| compound | case | theory | remark | energy of the saddle point relative to the starting site (without zero-point energy) [eV] |
|---|---|---|---|---|
| C out-diffusion at Si-terminated NiSi2(111) | 2.0 C/nm², most stable site at 2.58–5.16 Å depth → most stable site at depth ≤ 2.58 Å | RPBE on rescaled rev-vdW-DF2 geometries | not checked against measurements; a whole plane shifted sideways, so it may depend on the slab's size; not the effective barrier, as the route passes a lower minimum that would trap the atom | 0.45 |
| diffusion of N toward the bulk at the Ni/Si-terminated NiSi(010) surface | b<a<c axes, the most weakly bound of 6 adsorbed N atoms per cell (10.4 atoms/nm²), the others staying on the surface, from the minimum-energy site in the 0–2.15 Å depth range to the minimum-energy site in the 2.15–4.3 Å depth range | BEEF-vdW on rescaled rev-vdW-DF2 geometries | not checked against measurements; a host atom moved far off its site; metastable, as a structure with a displaced host atom lies lower; a whole plane shifted sideways, so it may depend on the slab's size; not the effective barrier, as the route passes a lower minimum that would trap the atom | 1.65 |
| diffusion of N toward the bulk at the Al/Ru-terminated RuAl(110) surface | 5.3 N/nm² adlayer (4/cell), weakest-bound atom, subsurface ≤ 2.15 Å deep → 2.15–4.3 Å deep, most stable site of each range, rest on the surface | r2SCAN+rVV10 on rescaled rev-vdW-DF2 geometries | not checked against measurements; the slab may have a lower magnetic state; not the effective barrier, as the route passes a lower minimum that would trap the atom | 2.12 |
| in-diffusion of O at Ru/Si-terminated CsCl-structured RuSi(110) | 9.6 at./nm² of adsorbed O (7 per simulation cell), surface-to-subsurface migration of the weakest-bound atom between its most stable sites, final depth up to 2.15 Å, others as surface spectators | BEEF-vdW on rescaled rev-vdW-DF2 geometries | not checked against measurements; the layer reconstructs the surface, and other reconstructions may be lower; metastable, as a structure with another adatom moved lies lower; a whole plane shifted sideways, so it may depend on the slab's size; the saddle leads to a state with another adatom moved; not the effective barrier, as the route passes a lower minimum that would trap the atom | 0.90 |
| diffusion of N toward the bulk at the Si/Ti-terminated Ti5Si3(0001) surface | 10.4 N/nm² adlayer (5/cell), weakest-bound atom, subsurface ≤ 2.15 Å deep → 2.15–4.3 Å deep, most stable site of each range, rest on the surface | BEEF-vdW on rescaled rev-vdW-DF2 geometries | not checked against measurements; metastable, as a structure with one of the layer's atoms under the surface lies lower; a lower minimum on the outer side makes the barrier from there higher; not the effective barrier, as the route passes a lower minimum that would trap the atom | 2.33 |
| H out-diffusion at the W(110) surface | least tightly bound of 9 adsorbed H per cell (15.8 per nm²), returning to its most stable surface site from its most stable site up to 2.15 Å below, with the others kept on the surface | r2SCAN+rVV10 on rescaled rev-vdW-DF2 geometries | not checked against measurements; metastable, as a structure with another adatom moved lies lower; the saddle leads to a state with another adatom moved; not the effective barrier, as the route passes a lower minimum that would trap the atom | 0.08 |
| diffusion of S toward the bulk at the Al/Sc-terminated Al3Sc(111) surface | 1.1 S atoms/nm², from the lowest-energy site within 2.15 Å below the surface to the lowest-energy site at a depth of 2.15–4.3 Å | BEEF-vdW on rescaled rev-vdW-DF2 geometries | not checked against measurements; metastable, as a structure with a displaced host atom lies over 1 eV lower; the saddle leads to a state with a displaced host atom; not the effective barrier, as the route passes a lower minimum that would trap the atom | 1.25 |